Computed values

r²SCAN+rVV10//rev-vdW-DF2 gives CH2CF2 adsorbed on Ir(111) (remark: the same calculation in rev-vdW-DF2 missed its lab check) an adsorption energy (negative if bound) of -1.72 eV and a formation energy (against CH4(g), HF(g) and H2(g)) of 2.33 eV.
HSE06 hybrid DFT gives Cu_{Al} in α-Al₂O₃ in R3̄c, No. 167 (most stable configuration of each charge state) (remark: not checked against measurements) a change in formation energy at a hydrostatic volume change of -1.5% (charge -2, Fermi level at the valence band top) of 228 meV, a change in formation energy at a hydrostatic volume change of +1.5% (charge -2, Fermi level at the valence band top) of -229 meV, a change in formation energy at -2% biaxial strain in the (001) plane (charge -2, Fermi level at the valence band top) of 409 meV, a change in formation energy at +2% biaxial strain in the (001) plane (charge -2, Fermi level at the valence band top) of -854 meV, a change in formation energy at -1% strain under uniaxial stress along [100] in the most favourable orientation (charge -2, Fermi level at the valence band top) of 68 meV and a change in formation energy at +1% strain under uniaxial stress along [100] in the most favourable orientation (charge -2, Fermi level at the valence band top) of -154 meV.
ωB97M-V/C-PCM//B3LYP-D4 gives Ge-O bond breaking by acid hydrolysis (H₃O⁺, aqueous) in the Ge(OH)₃-OGeH₃ cluster model of GeO₂ (microsolvated by 3 extra waters, 1 mol/L etchant, associative route, not the most favorable path found) (remark: this method missed its lab check; probably too high, as the hydronium must stay beside the bond) a Gibbs energy barrier at 25 °C (largest rise from the reactants or any minimum reached first) of 57.5 kJ/mol.
r²SCAN with semicore states gives an In atom (bonded to 5 O at 2.00 to 2.63 Å) in a-In–Ga–Zn–O with cation ratio In:Ga:Zn = 4:1:1 (undefected host, quenched structure no. 2) (remark: such values missed their lab check, which had only other elements; a learned potential made the glass) a quadrupole coupling C_Q of ¹¹⁵In of 180 MHz.
HISS predicts that H_i near the a-Al₂O₃/a-In₃GaZn₂O₈ interface (2.5 Å into the amorphous In3GaZn2O8 from interface 1, bonded to 1 O at charge +1, bonded to 1 O at charge -1, Fermi level at the VBM of amorphous In3GaZn2O8, against H2 molecules) (remark: one site in one model; not checked against measurements) has a formation energy (charge +1) of -3.91 eV.
r²SCAN+rVV10 gives the reaction O-H* + PO(OMe)3 → O-PO(OMe)2* + MeOH (first ligand exchange) on α-cristobalite SiO₂(101) terminated by 4.9 non-geminal single silanol groups per nm² (cell cross-section 1.63 nm² parallel to the surface) (remark: not checked against measurements) an adsorption energy before reaction (negative if bound) of -1.17 eV, a reaction energy (from the separated reactants to the separated products) of -0.64 eV, a reaction energy (from the separated reactants to the separated products, at the best site found) of -0.72 eV, a reaction energy (from the separated reactants to the adsorbed products, before desorption) of -1.10 eV and a desorption energy of the gaseous product of 0.46 eV.
r2SCAN meta-GGA gives Y₂BiO₂ in I4/mmm, No. 139 (r2SCAN-optimized geometry) a mean Fermi velocity of 12.4 ×10⁵ m/s.
r²SCAN + T-matrix and Boltzmann transport gives Sc_{Ga} in beta-Ga₂O₃ (1 × 10²⁰ charge-neutral defects per cm³ on octahedral gallium sites) (remark: this method missed its lab check) a mean phonon-defect scattering rate (1.5 THz) of 0.27 ns⁻¹, a mean phonon-defect scattering rate (2 THz) of 0.95 ns⁻¹, a mean phonon-defect scattering rate (3 THz) of 3.9 ns⁻¹, a mean phonon-defect scattering rate (4 THz) of 13 ns⁻¹ and a mean phonon-defect scattering rate (6 THz) of 16 ns⁻¹.
HISS gives low-density amorphous InGaZnO₄ (5.53 g/cm³) containing one interstitial O₂ molecule (site beside a cavity, triplet O₂ when q = 0, no metal–O bond at either end, n-type limit with E_F at the CBM, vs. O₂ gas) (remark: a learned potential made the glass; not checked against measurements, and a related check on crystals missed; without dispersion; one site in one model) a formation energy (charge 0) of 0.55 eV and a formation energy (charge -2) of -1.28 eV.
r²SCAN on r²SCAN+rVV10 geometries predicts that a Mo atom (in ClMoO2; bonded to 2 O and Cl, and to 2 O of the surface) of the adsorbed product of the step MoO2Cl2 → MoO2Cl* + Cl* on clean m-HfO₂(1̄11) (areal coverage of 0.76 per square nanometer) (remark: the product may have lower forms) has a Bader charge of Mo (ground state) of 2.60 e.
ωB97M-V//r²SCAN+rVV10 predicts that the reaction HfBr3* + F* + HBr(g) → HfBr4* + HF(g) at a top Hf atom (originally bonded to 6 F) on glassy HfF₄ (simulation cell with a 1.39 nm² cross-section parallel to the surface) (remark: not checked against measurements; a state may be metastable; one site of one small amorphous model) has a reaction energy of the ligand's uptake of 0.87 eV.
HSE06+rVV10 on r²SCAN+rVV10 geometries predicts that one In atom on a perfect hexagonal SiO₂ bilayer sheet without a substrate (remark: not checked against measurements) has a barrier to pass through the sheet from where it lands of 1.38 eV.